Compound & Space group & Case & Theory & Reflectance at 589 nm [%] & Refractive index at 589 nm & Extinction coefficient at 589 nm & Refractive index at 193 nm & Extinction coefficient at 193 nm \\
\hline
Sr2LiNS & P4/mmm, no. 123 & constrained to the LiCa2NS lattice & GGA-PBEsol & 20.43 & 2.525 & 0.518 & 2.153 & 1.424 \\